{"formula": "tetragonal Mg3AgIn2", "sg": "P4/mmm, no. 123", "xc": "r²SCAN", "N(E_F) [per eV per atom]": 0.36}
{"formula": "trigonal CuAmSe2", "sg": "P3m1, no. 156", "xc": "r²SCAN", "magnetic moment [μ_B/atom]": 1.50}
{"formula": "orthorhombic ZrPt8Al2", "sg": "Immm, no. 71", "xc": "r²SCAN", "Zr 4d contribution to N(E_F) in states per eV per Zr atom": 0.37, "Pt 5d contribution to N(E_F) in states per eV per Pt atom": 0.50, "Al 3p contribution to N(E_F) in states per eV per Al atom": 0.25}
{"formula": "rhombohedral Ca2Pd3Sb", "sg": "R-3m, no. 166", "xc": "r²SCAN", "ΔE_f [eV/atom]": -0.82}
{"formula": "Sc3Ge2", "sg": "P4/mbm", "xc": "r²SCAN", "scandium 3d occupation number per atom": 1.8, "occupied Sc 3d band center relative to the Fermi level [eV]": -1.55, "germanium 4s occupation number per atom": 1.4, "occupied Ge 4s band center relative to the Fermi level [eV]": -8.75, "germanium 4p occupation number per atom": 3.3, "occupied Ge 4p band center relative to the Fermi level [eV]": -2.64}
{"formula": "rhombohedral Cs4CdNi3F12", "sg": "R-3m, no. 166", "xc": "r2SCAN+U", "fluorine 2p occupation number per atom": 5.8, "barycentre of the filled part of the F 2p band referenced to the valence band edge E_v [eV]": -2.35}
{"formula": "tetragonal Ti4GaSi", "sg": "P4/mcc, no. 124", "xc": "r²SCAN", "free-carrier plasma energy without interband screening [eV]": 3.06, "minimum Drude plasma frequency over polarization directions [eV]": 2.63, "first (lowest) plasmon energy [eV]": 17.45, "fraction of incident sunlight absorbed by an opaque specimen [%]": 44, "luminous transmittance T_lum for a 10 nm thin film [%]": 24, "width of the photon-energy range with hyperbolic dispersion [eV]": 0.00}
{"formula": "orthorhombic AgCuSn2Te4", "sg": "Fmm2, no. 42", "xc": "r2SCAN+rVV10", "Bader partial charge averaged over Ag sites [e]": 0.18, "Bader partial charge averaged over Cu sites [e]": 0.24, "Bader partial charge averaged over Sn sites [e]": 0.68, "Bader partial charge averaged over Te sites [e]": -0.45}
{"formula": "monoclinic Na2Y2HfSe6", "sg": "C2/m, no. 12", "xc": "r2SCAN+rVV10", "energy spacing of the two uppermost valence bands [eV]": 0.00}
{"formula": "Ba2MnPoO6", "sg": "Fm-3m", "xc": "r2SCAN+U", "V_zz(O) [×10²¹ V/m²]": 10.5, "EFG asymmetry (O)": 0.00, "O quadrupolar coupling constant C_Q (absolute value) [MHz]": 6.49, "highest nuclear quadrupole resonance frequency of oxygen [MHz]": 1.95}
{"formula": "orthorhombic V5MoCr6", "sg": "Cmmm, no. 65", "xc": "r²SCAN", "μ_Mo [μ_B]": -0.65}
{"formula": "Hf4Zn", "sg": "I4/mmm", "xc": "r²SCAN", "calculated band gap [eV]": 0.00}